Calculated properties

When the (110) face of tetragonal MoRh₂Zn (P4/mmm) (thickness t = 7.9 Å) is calculated with DFT-PBEsol, the surface energy σ is 2.57 J m-2.

When Pt substituting for Pd in B2 MnPd (Pm-3m) (1 in 16) is calculated with DFT-PBEsol, the DOS within ~0.4 eV of EF is 0.644 states/eV per atom, the net spin magnetic moment per cell is 0.000 Bohr magnetons and the largest atomic spin magnetic moment is 3.848 Bohr magnetons.

We ran DFT (r2SCAN) on Ga2SiGeO6 (P31m) and found that its formation enthalpy is -2.09 eV per atom.

When V4CrTe4 (I4/m) is calculated with DFT (r2SCAN), the conduction-band effective mass is 1.00 m0.